First-principles data

GLLB-SC predicts that rock-salt SrTe [Fm-3m] (+1.2% biaxial strain in the (110) plane) (remark: doubtful) has an electron effective mass m* of 0.37 mₑ.